Crystal	Space group	Theory	Remark	Formation energy per atom [eV per atom]
trigonal Cu8S7Se	#156	DFT-LDA	-	-0.27
trigonal Ge2C	#156	DFT-LDA	doubtful: it includes the strain energy of another functional's geometry	0.47